Pt (Fm3̄m, #225), Fe impurity on the (111) surface, Fe substituting for a mid-terrace surface Pt atom on unreconstructed vicinal (332), close-packed B-type steps (triangular microfacet), terrace width 12.8 Å, one Fe per 8.3 Å of step / RPBE on rescaled PBEsol geometries / atomic magnetic moment of iron: 3.3 Bohr magnetons
amorphous Ga-Zn oxide (Ga:Zn = 2:1), O atom (bonded to 2 Ga and 1 Zn; 3.32 Å from the defect) at an O vacancy (charge +2; the missing O was bonded to 2 Ga and 2 Zn; nearest metals Ga at 2.1 Å, Ga at 2.3 Å, Zn at 2.4 Å, Zn at 2.7 Å and Ga at 3.6 Å) / r2SCAN (remark: not checked against measurements; a learned potential made the glass; without the cell's charged background, about 0.2 eV higher per unit of positive charge; with the core hole its sign may differ) / initial-state O 1s core-level binding energy shift relative to the O average in the defect-free film: 0.26 eV / initial-state O 1s core-level binding energy shift relative to the same atom in the defect-free structure: 0.29 eV